Calculated properties

* Co4Ga3Al in P4/mmm: DFT (r2SCAN) C33 292.1 GPa, C44 136.5 GPa, isotropic Poisson ratio (VRH) 0.283, vL (polycrystal) 6.285 km s⁻¹, vt (polycrystal) 3.455 km s⁻¹, Debye temperature from elastic constants 508.9 K
* tetragonal Al4GaAg3Ba2 in #115: HISS C33 69.12 GPa, C44 29.75 GPa, isotropic Poisson ratio (VRH) 0.306
* tetragonal Bi2CaF8 in #139: DFT-PBEsol C33 101.2 GPa, C44 18.92 GPa, isotropic Poisson ratio (VRH) 0.328, vL (polycrystal) 4.090 km s⁻¹, vt (polycrystal) 2.071 km s⁻¹, Debye temperature from elastic constants 276.4 K
* tetragonal Al2Co3W in #123: DFT-PBEsol C33 341.2 GPa, C44 175.1 GPa, isotropic Poisson ratio (VRH) 0.246, vL (polycrystal) 6.518 km s⁻¹, vt (polycrystal) 3.783 km s⁻¹, Debye temperature from elastic constants 550.7 K
* tetragonal ZnAu2Pt in #99: DFT (LDA) C33 216.8 GPa, C44 71.23 GPa, isotropic Poisson ratio (VRH) 0.399
* rhombohedral In8Pt6Si in #148: DFT-PBEsol C33 200.5 GPa, C44 56.16 GPa, isotropic Poisson ratio (VRH) 0.345, vL (polycrystal) 3.961 km s⁻¹, vt (polycrystal) 1.928 km s⁻¹, Debye temperature from elastic constants 240.8 K
* tetragonal Ag4LaMg5 in #123: DFT-PBEsol C33 81.35 GPa, C44 46.27 GPa, isotropic Poisson ratio (VRH) 0.289, vL (polycrystal) 4.101 km s⁻¹, vt (polycrystal) 2.233 km s⁻¹, Debye temperature from elastic constants 273.9 K
* trigonal Y2BaS3 in #164: DFT-PBEsol C33 126.2 GPa, C44 66.93 GPa, isotropic Poisson ratio (VRH) 0.264, vL (polycrystal) 5.336 km s⁻¹, vt (polycrystal) 3.024 km s⁻¹, Debye temperature from elastic constants 350.8 K
* tetragonal GaGe2Sb in #122: DFT (r2SCAN) C33 97.16 GPa, C44 49.23 GPa, isotropic Poisson ratio (VRH) 0.219, Vickers hardness HV from an empirical formula 6.017 GPa, vL (polycrystal) 4.543 km s⁻¹, vt (polycrystal) 2.724 km s⁻¹
* rhombohedral RhHf3S6 in #148: DFT-PBEsol C33 147.2 GPa, C44 51.78 GPa, isotropic Poisson ratio (VRH) 0.236, vL (polycrystal) 4.510 km s⁻¹, vt (polycrystal) 2.651 km s⁻¹, Debye temperature from elastic constants 330.5 K
* tetragonal Hg2CdPbSe4 in #121: DFT-PBEsol C33 51.82 GPa, C44 3.05 GPa, highest Γ-point phonon frequency of the simulation cell 173.2 cm⁻¹, formation energy referenced to the I-42m phases of PbCd3Se4 and PbHg3Se4 2.666 meV/atom, isotropic Poisson ratio (VRH) 0.449, vL (polycrystal) 2.750 km s⁻¹
* rhombohedral PbBaF6 in #148: DFT-PBEsol C33 105.8 GPa, C44 14.80 GPa, isotropic Poisson ratio (VRH) 0.259, vL (polycrystal) 3.240 km s⁻¹, vt (polycrystal) 1.849 km s⁻¹, Debye temperature from elastic constants 247.8 K
* Ti2Nb2GaC3 in P63/mmc: DFT-PBEsol C33 326.8 GPa, C44 148.0 GPa, isotropic Poisson ratio (VRH) 0.216
* trigonal Cu2Pd7 in #162: DFT-PBEsol C33 311.8 GPa, C44 50.95 GPa, isotropic Poisson ratio (VRH) 0.361
* tetragonal Mo4W4Ta in #139: DFT-PBEsol C33 516.5 GPa, C44 126.0 GPa, isotropic Poisson ratio (VRH) 0.293, vL (polycrystal) 5.610 km s⁻¹, vt (polycrystal) 3.034 km s⁻¹, Debye temperature from elastic constants 402.6 K
* Ta5CN4 in P-6m2: N12 C33 869.1 GPa, C44 225.1 GPa, isotropic Poisson ratio (VRH) 0.222